Simulation summary

GGA-PBEsol predicts that the (101) surface of BaLa4 (I4/mmm) (11.0 Å film) has a surface energy of 0.8 J m-2.

HSE12s gives a (100) film of Ti2NbC (about 10 Å thick (on the ordered crystal's own axes), with Hf for the outermost Ti) an electronic DOS in a window of about ±0.2 eV centered on the Fermi energy of 0.704 states/eV per atom.

HSE predicts that MoTa4Nb (P-1, no. 2) has an electronic DOS in a window of about ±0.4 eV centered on the Fermi energy of 0.816 states/eV per atom.

HSE gives the (100) face of Ga5P4As (I-4m2, no. 119) (film thickness 3.9 Å) a theoretical minimum direct band gap of 2.614 eV. In the lab, GaP0.8As0.2 (alloy, F-43m) shows a smallest direct gap of 2.44 eV (polycrystal, 1e+17 carriers per cm³, 300 K, electroreflectance).

GGA-PBEsol gives AuSc3O6 (P-1, no. 2) a direction-averaged hole mass mh (harmonic mean) of 1.687 mₑ, a G_Hill of 76.73 GPa, a Hill-averaged Young's modulus of 201.2 GPa, a Poisson's ratio (Voigt–Reuss–Hill average) of 0.311 and a longitudinal wave velocity of the polycrystalline aggregate of 6.670 km s⁻¹.

GGA-PBEsol predicts that S substituting for P in Be2GeSiP4 (I-4) (1 in 16) has a substitutional energy of 0.2 eV.

PET-OMat-S (machine-learned potential) predicts that a neutral Te vacancy (next to 1 Ga and 5 In) in In5Ga3Te8 (I4/mmm) (32-atom cell, from the pure elements) has an E_f of 1.3 eV.

r²SCAN gives a neutral Sc vacancy (VSc) (20-fold site) in Ga2Fe7Sc3 (C2/m, no. 12) (simulation box of 36 atoms) an electronic DOS in a window of about ±0.4 eV centered on the Fermi energy of 0.697 states/eV per atom, an electron spin polarization in an energy window around EF of -40.21 %, a net μ_spin per cell of 40.71 μ_B and a highest spin magnetic moment among all atomic sites of 2.550 μ_B.